Simulation summary

formula; symmetry; system; functional; remark; result
BeCd₄Te₅; R3m, No. 160; +1% uniaxial strain parallel to [0001]; DFT-PBEsol; -; lowest optical phonon at the zone centre (negative if imaginary) 21.96 cm⁻¹
SnBr₂I₂; C2/c, No. 15; -; r2SCAN+D3(BJ); -; lowest optical phonon at the zone centre (negative if imaginary) 18.53 cm⁻¹
In₄BNP₄; R3m, No. 160; cell parameters taken from Ga₄BNP₄; DFT-PBEsol; without LO-TO splitting; highest zone-center phonon frequency 821 cm-1
PdZrSi; P-6m2, No. 187; -; DFT-PBEsol; -; bulk modulus 167 GPa
ZnMg₂C₃N₆; C2/m, No. 12; -; DFT-r2SCAN; -; "density 3.008 g/cm³; mean distance to the nearest neighbour 1.465 Å; lattice constant a 5.636 Å; lattice constant b 9.760 Å; lattice constant c 5.059 Å; β of the conventional cell 111.8 °"
RuFeMn₄Ti₆; I4/mmm, No. 139; -; PBEsol+DMFT; -; "largest lasting moment of a d shell in the paramagnet 0.464 μB; largest instantaneous moment of a d shell 1.956 μB; mass enhancement of the quasiparticles 1.407"
ordered Sc₀.₅Al₀.₅N; C2/m, No. 12; -; TM; -; volume 10.0 Å³/atom
thallium tetrafluoroaluminate; P4/mmm, No. 123; -; BEEF-vdW; -; formation energy -3.12 eV/atom